Simulation summary

[MACE-MPA-0+D3(BJ) (machine-learned potential)] Sr2TiSnO6 (I4/m): volume = 13 Å³ per atom
[PET-OMat-S (machine-learned potential)] RuIrSi4 (R-3m), (11-20)-oriented surface, film thickness 6.0 Å: surface energy = 1.3 J/m²